Computed values

LiInMn2Sn2 (space group Imma) was studied in DFT (PBEsol), where its bulk modulus equals 42 GPa. CuAuAl2O4 (copper gold aluminum oxide) (space group No. 187) (periodic 1/1 multilayer) was studied in PET-OMat-S (machine-learned potential), where its bulk modulus equals 169 GPa. Al2Ga4As5Sb (space group No. 156) was studied in PET-OMat-S (machine-learned potential), where its bulk modulus equals 57 GPa. Rb2ZnO2 (rubidium zinc oxide) (space group No. 139) was studied in DFT (PBEsol), where its bulk modulus equals 29 GPa.